First-principles data

- half-Heusler BiNiEr: DFT-HSE06 largest spin moment on one atom 3.021 μB
- C14H24N2NiO15P4 in C2/c, no. 15, +1% biaxial strain in the (001) plane: DFT-r2SCAN largest spin moment on one atom 1.687 μB